First-principles data

| Formula | Space group | Theory | Result |
|---|---|---|---|
| pyrite-type MnSe2 | Pa-3 | r²SCAN shifted to the HSE06 gap | refractive index n (λ → ∞) 3.04; clamped-ion dielectric permittivity ε(∞) 9.22; n(589 nm) 3.75; direct absorption onset at α = 1 μm⁻¹ 1.87 eV; calculated blueshift of the absorption onset from the bandgap 0.26 eV; direct absorption onset at α = 10 μm⁻¹ 2.00 eV |
| monoclinic Rb2KTlBr4 | P2/m, monoclinic | r²SCAN+rVV10 shifted to the HSE06 gap | refractive index n (λ → ∞) 1.74; clamped-ion dielectric permittivity ε(∞) 3.04; n(589 nm) 1.79; long-wavelength refractive-index anisotropy 0.008; optical birefringence at 589 nm 0.009; Abbe value 26 |
| orthorhombic RbCeAuTe3 | Cmcm, orthorhombic | r²SCAN+rVV10 shifted to the HSE06 gap | refractive index n (λ → ∞) 3.02; clamped-ion dielectric permittivity ε(∞) 9.11; n(589 nm) 2.94; long-wavelength refractive-index anisotropy 0.525; optical birefringence at 589 nm 0.451; direct absorption onset at α = 1 μm⁻¹ 1.44 eV |
| tetragonal K2SrV4O12 | P4/nbm, tetragonal | r²SCAN shifted to the HSE06 gap | refractive index n (λ → ∞) 1.86; clamped-ion dielectric permittivity ε(∞) 3.44; n(589 nm) 1.91; long-wavelength refractive-index anisotropy 0.073; optical birefringence at 589 nm 0.072; Abbe value 24 |
| orthorhombic TlDy2CuS4 | Cmcm, orthorhombic | r²SCAN shifted to the HSE06 gap | refractive index n (λ → ∞) 2.57; clamped-ion dielectric permittivity ε(∞) 6.60; n(589 nm) 2.76; long-wavelength refractive-index anisotropy 0.058; optical birefringence at 589 nm 0.069; direct absorption onset at α = 1 μm⁻¹ 2.27 eV |
| cubic YbMgNiH4 | P213, cubic | r²SCAN shifted to the HSE06 gap | refractive index n (λ → ∞) 2.68; clamped-ion dielectric permittivity ε(∞) 7.19; n(589 nm) 3.13; direct absorption onset at α = 1 μm⁻¹ 2.49 eV; calculated blueshift of the absorption onset from the bandgap 0.19 eV; direct absorption onset at α = 10 μm⁻¹ 2.53 eV |
| monoclinic NiGeS3 | C2/m, monoclinic | r²SCAN+rVV10 shifted to the HSE06 gap | refractive index n (λ → ∞) 2.58; clamped-ion dielectric permittivity ε(∞) 6.68; n(589 nm) 2.77; long-wavelength refractive-index anisotropy 0.320; optical birefringence at 589 nm 0.358; direct absorption onset at α = 1 μm⁻¹ 2.80 eV |
| monoclinic NaNpTiO5 | C2/c, monoclinic | r²SCAN shifted to the HSE06 gap | refractive index n (λ → ∞) 1.93; clamped-ion dielectric permittivity ε(∞) 3.74; n(589 nm) 2.00; long-wavelength refractive-index anisotropy 0.117; optical birefringence at 589 nm 0.162; Abbe value 16 |
| cubic Pa(BH4)3 | Fm-3c, cubic | r²SCAN shifted to the HSE06 gap | refractive index n (λ → ∞) 2.16; clamped-ion dielectric permittivity ε(∞) 4.66; n(589 nm) 1.50; direct absorption onset at α = 1 μm⁻¹ 1.04 eV; calculated blueshift of the absorption onset from the bandgap 0.01 eV; direct absorption onset at α = 10 μm⁻¹ 1.07 eV |
| orthorhombic Tm2MoSbO8 | Cmmm, orthorhombic | r²SCAN+U shifted to the HSE06 gap | refractive index n (λ → ∞) 2.16; clamped-ion dielectric permittivity ε(∞) 4.68; n(589 nm) 2.27; long-wavelength refractive-index anisotropy 0.281; optical birefringence at 589 nm 0.345; Abbe value 13 |
| tetragonal ordered Cd0.5Zn0.5O | P-4m2, tetragonal | r²SCAN shifted to the HSE06 gap | refractive index n (λ → ∞) 2.19; clamped-ion dielectric permittivity ε(∞) 4.79; n(589 nm) 2.24; long-wavelength refractive-index anisotropy 0.001; optical birefringence at 589 nm 0.147; direct absorption onset at α = 1 μm⁻¹ 1.45 eV |
| orthorhombic BaCaZnTe3 | Cmcm, orthorhombic | r²SCAN+rVV10 shifted to the HSE06 gap | refractive index n (λ → ∞) 2.57; clamped-ion dielectric permittivity ε(∞) 6.62; n(589 nm) 2.81; long-wavelength refractive-index anisotropy 0.017; optical birefringence at 589 nm 0.029; direct absorption onset at α = 1 μm⁻¹ 2.42 eV |
| rhombohedral Ca6Rh5O15 | R32, rhombohedral | r²SCAN shifted to the HSE06 gap | refractive index n (λ → ∞) 2.73; clamped-ion dielectric permittivity ε(∞) 7.43; long-wavelength refractive-index anisotropy 1.213; optical birefringence at 589 nm 0.795; direct absorption onset at α = 1 μm⁻¹ 1.49 eV; calculated blueshift of the absorption onset from the bandgap 0.04 eV |
| monoclinic C16H10CrO6S | P21/m, monoclinic | r²SCAN+rVV10 shifted to the HSE06 gap | refractive index n (λ → ∞) 1.97; clamped-ion dielectric permittivity ε(∞) 3.86; n(589 nm) 2.13; long-wavelength refractive-index anisotropy 0.437; optical birefringence at 589 nm 0.644; Abbe value 5.3 |
| hexagonal TlTaSi3O9 | P-6c2, hexagonal | r²SCAN shifted to the HSE06 gap | refractive index n (λ → ∞) 1.77; clamped-ion dielectric permittivity ε(∞) 3.12; n(589 nm) 1.80; long-wavelength refractive-index anisotropy 0.003; optical birefringence at 589 nm 0.004; Abbe value 38 |
| orthorhombic Tl2PdI2Br2 | Pmm2, orthorhombic | r²SCAN+rVV10 shifted to the HSE06 gap | refractive index n (λ → ∞) 2.28; clamped-ion dielectric permittivity ε(∞) 5.18; n(589 nm) 2.47; long-wavelength refractive-index anisotropy 0.277; optical birefringence at 589 nm 0.436; direct absorption onset at α = 1 μm⁻¹ 2.36 eV |